Formula  Space group  Case  Functional  Result
GeAs2Se4 (10-14)  R-3m  outermost layer Se, subsurface As  r2SCAN+rVV10  outer atoms move out from slab middle (Se) -0.12 Å
RbSO2F  P21/m  (001) surface, ending in F over S  r²SCAN  outer atoms move out from slab middle (F) -0.21 Å
LiHF2 (10-14)  R-3m  outermost layer F, subsurface LiH  r²SCAN  outer atoms move out from slab middle (F) -0.13 Å
CsCl-type MgPd (100)  -  outermost layer a half-occupied layer of Pd, subsurface Mg  r²SCAN  outer atoms move out from slab middle (Pd) -0.19 Å
ordered Hg0.75Zn0.25S (100)  P-43m  outermost layer a half-occupied layer of Hg, subsurface 2 S  r2SCAN+rVV10  outer atoms move out from slab middle (Hg) -1.19 Å
tin tantalum sulfide SnTaS2  P63/mmc  (10-11) face, outermost layer a half-occupied layer of Sn, subsurface S  r²SCAN  outer atoms move out from slab middle (Sn) -0.38 Å
intermetallic ZrAuZn4 (0001)  P6/mmm  outermost layer a half-occupied layer of Au, subsurface 2 Zn  r²SCAN  outer atoms move out from slab middle (Au) -0.36 Å
L21 Pd2MnGe (110)  -  outermost layer Pd2MnGe, subsurface Pd2MnGe  r²SCAN  outer atoms move out from slab middle (Pd) -0.12 Å; outer atoms move out from slab middle (Mn) 0.10 Å; outer atoms move out from slab middle (Ge) 0.00 Å
cobalt rhodium arsenide CoRhAs  Pnma  (100) face, outermost layer Rh, subsurface Co  r²SCAN  outer atoms move out from slab middle (Rh) -0.27 Å
YbRh2Si2  I4/mmm  (101) surface, ending in half a plane of Yb over Rh  r²SCAN  outer atoms move out from slab middle (Yb) -0.20 Å
Zr2V2C3  C2/m  (31-1) surface, ending in V over Zr2C3  r²SCAN  outer atoms move out from slab middle (V) -0.25 Å
lanthanum nickel germanide LaNi2Ge2  I4/mmm  (101) face, outermost layer a half-occupied layer of La, subsurface Ni  r²SCAN  outer atoms move out from slab middle (La) -0.27 Å